Calculated properties

formula & symmetry & case & theory & remark & substitution energy E$_{sub}$ [eV] \\
\hline
Ag$_2$HgGeSTe$_3$ & No. 8 & chlorine-on-sulfur substitution ($\mathrm{Cl_{S}}$), 1 out of 4 & DFT-r2SCAN & doubtful & 0.00 \\
2H-tungsten ditelluride & - & cerium-on-tungsten substitution ($\mathrm{Ce_{W}}$), 1 out of 8 & DFT-r2SCAN & doubtful: it includes the strain energy of another functional's geometry & -1.05 \\
InGaZnO$_4$ (IGZO) & No. 160 & niobium-on-indium substitution ($\mathrm{Nb_{In}}$), 1 out of 4 & WC & doubtful: it includes the strain energy of another functional's geometry & -0.90 \\
Co$_2$NiCuAl$_4$ & No. 25 & rhodium-on-cobalt substitution ($\mathrm{Rh_{Co}}$) (site 1 of 2), 1 out of 8 & DFT-r2SCAN & - & -1.20 \\
La$_3$Y$_5$S$_8$ & No. 166 & tellurium-on-sulfur substitution ($\mathrm{Te_{S}}$) (next to 2 La and 4 Y), 1 out of 16 & r2SCAN+SOC & doubtful: it includes the strain energy of another functional's geometry & 1.85 \\
Ba2In5Ga3 & C222 & Al substituting for In (site 2 of 4), 1 in 15 & DFT-HSE06 & - & 0.30 \\
Sr$_3$Al$_2$As$_4$ & No. 15 & gallium-on-aluminum substitution ($\mathrm{Ga_{Al}}$), 1 out of 8 & DFT-HSE06 & doubtful: it includes the strain energy of another functional's geometry & 0.50 \\
HfNbZn$_2$ & No. 123 & titanium-on-hafnium substitution ($\mathrm{Ti_{Hf}}$), 1 out of 8 & DFT-r2SCAN & - & -0.07 \\
orthorhombic silicon diselenide & No. 72 & vanadium-on-silicon substitution, 1 out of 12 & PET-OMat-S+D3(BJ) (machine-learned potential) & - & 0.21 \\
GeBi$_4$Te$_7$ & No. 164 & chlorine-on-tellurium substitution ($\mathrm{Cl_{Te}}$) (site 2 of 4), 1 out of 21 & DFT (LDA) & doubtful: it includes the strain energy of another functional's geometry & -0.50 \\
La$_4$PtSeS$_2$ & No. 10 & tellurium-on-selenium substitution ($\mathrm{Te_{Se}}$), 1 out of 4 & DFT-HSE06 & - & 1.09 \\
BeCd$_3$S$_4$ & No. 215 & antimony-on-sulfur substitution ($\mathrm{Sb_{S}}$), 1 out of 16 & r2SCAN+rVV10 & doubtful: it includes the strain energy of another functional's geometry & 3.31 \\
In3GaSe4 & Cm & Ge substituting for In (site 3 of 3), 1 in 12 & PET-OMat-S (machine-learned potential) & doubtful: it includes the strain energy of another functional's geometry & 1.17 \\
BaGaAl & P4/nmm & In substituting for Ga, 1 in 8 & PBEsol+D3(BJ) & doubtful: it includes the strain energy of another functional's geometry & 0.24 \\
Ta$_5$B$_2$Si & No. 69 & tin-on-silicon substitution ($\mathrm{Sn_{Si}}$), 1 out of 4 & DFT-HSE06 & - & 2.63 \\
Mg5PdIn & P4/mmm & Ag substituting for In, 1 in 4 & PET-OMat-S (machine-learned potential) & - & -0.01 \\
RbGeFBr$_2$ & No. 11 & bismuth-on-germanium substitution ($\mathrm{Bi_{Ge}}$), 1 out of 6 & DFT-PBEsol & - & 1.33 \\
Mg$_3$Ag$_4$Al & No. 139 & cadmium-on-magnesium substitution ($\mathrm{Cd_{Mg}}$) (14-fold site), 1 out of 15 & DFT-r2SCAN & - & 0.30 \\
Hf$_4$SbAs$_2$P & No. 187 & indium-on-antimony substitution ($\mathrm{In_{Sb}}$), 1 out of 4 & DFT-r2SCAN & doubtful & 1.50 \\
MgGa$_2$Se$_2$Te$_2$ & No. 1 & calcium-on-magnesium substitution ($\mathrm{Ca_{Mg}}$), 1 out of 5 & PET-OMat-S+D3(BJ) (machine-learned potential) & - & -0.87 \\
CaPd$_4$P$_2$ & No. 136 & lanthanum-on-calcium substitution ($\mathrm{La_{Ca}}$), 1 out of 4 & AM05 & doubtful: it includes the strain energy of another functional's geometry & -0.73 \\
BaMnFeP$_2$ & No. 119 & sulfur-on-phosphorus substitution ($\mathrm{S_{P}}$), 1 out of 10 & DFT-PBEsol & - & -0.53 \\
Ti$_3$Sn & No. 221 & lead-on-tin substitution ($\mathrm{Pb_{Sn}}$), 1 out of 8 & DFT-PBEsol & - & 0.93 \\
CsRb2Ag3Bi2 & R-3m & Zn substituting for Ag, 1 in 12 & DFT-HSE06 & doubtful & 0.95 \\